First-principles data

Task: estimate the r2SCAN result for SrNdNi$_{2}$ in R3m.
Answer: area-averaged γ of the equilibrium crystal shape (ECS) 0.68 J m-2, Wulff area ratio A$_{hkl}$/A$_{total}$ for the dominant form 44 %, equilibrium crystal shape (ECS) flatness 2.18, elongation of the Wulff shape 1, sphericity (Wulff construction) 0.84 and formation energy at a particle size of 5 nm -0.003 eV atom⁻¹

Q: What does r2SCAN give for Tm$_{2}$S$_{3}$ in Pnma?
A: The area-averaged γ of the equilibrium crystal shape (ECS) is 0.74 J m-2, the Wulff area ratio A$_{hkl}$/A$_{total}$ for the dominant form is 36 %, the equilibrium crystal shape (ECS) flatness is 1, the elongation of the Wulff shape is 1.1, the sphericity (Wulff construction) is 0.90 and the formation energy at a particle size of 5 nm is -2.250 eV atom⁻¹.

Q: What does r2SCAN give for SrLa$_{3}$Ga$_{4}$Al$_{2}$ in Amm2?
A: The area-averaged γ of the equilibrium crystal shape (ECS) is 0.71 J m-2, the Wulff area ratio A$_{hkl}$/A$_{total}$ for the dominant form is 47 %, the equilibrium crystal shape (ECS) flatness is 2.12, the elongation of the Wulff shape is 1.02, the sphericity (Wulff construction) is 0.81 and the formation energy at a particle size of 5 nm is -0.461 eV atom⁻¹.

Task: estimate the PBEsol result for Li$_{2}$Er$_{4}$H$_{4}$S$_{5}$ in R-3m.
Answer: area-averaged γ of the equilibrium crystal shape (ECS) 0.59 J m-2, Wulff area ratio A$_{hkl}$/A$_{total}$ for the dominant form 57 %, equilibrium crystal shape (ECS) flatness 2.38, elongation of the Wulff shape 1, sphericity (Wulff construction) 0.76 and formation energy at a particle size of 5 nm -1.494 eV atom⁻¹

Task: estimate the r2SCAN result for zircon-type TmAsO$_{4}$.
Answer: area-averaged γ of the equilibrium crystal shape (ECS) 0.92 J m-2, Wulff area ratio A$_{hkl}$/A$_{total}$ for the dominant form 62 %, equilibrium crystal shape (ECS) flatness 1, elongation of the Wulff shape 1.68, sphericity (Wulff construction) 0.85 and formation energy at a particle size of 5 nm -2.560 eV atom⁻¹

Q: What does r2SCAN give for Dy$_{2}$TeO$_{6}$ in P321?
A: The area-averaged γ of the equilibrium crystal shape (ECS) is 1.30 J m-2, the equilibrium crystal shape (ECS) flatness is 1.06, the elongation of the Wulff shape is 1, the sphericity (Wulff construction) is 0.94 and the formation energy at a particle size of 5 nm is -2.657 eV atom⁻¹.

Q: What does r2SCAN give for ThCu$_{2}$P$_{2}$ in P-3m1 (face: (0 0 1))?
A: The area-averaged γ of the equilibrium crystal shape (ECS) is 0.69 J m-2, the Wulff area ratio A$_{hkl}$/A$_{total}$ for the dominant form is 79 %, the equilibrium crystal shape (ECS) flatness is 1.19, the elongation of the Wulff shape is 1, the sphericity (Wulff construction) is 0.84 and the formation energy at a particle size of 5 nm is -0.765 eV atom⁻¹.

Task: estimate the r2SCAN result for ScIn(PO4)2 in I-4m2.
Answer: area-averaged γ of the equilibrium crystal shape (ECS) 0.86 J m-2, Wulff area ratio A$_{hkl}$/A$_{total}$ for the dominant form 63 %, equilibrium crystal shape (ECS) flatness 1, elongation of the Wulff shape 1.72, sphericity (Wulff construction) 0.85 and formation energy at a particle size of 5 nm -2.609 eV atom⁻¹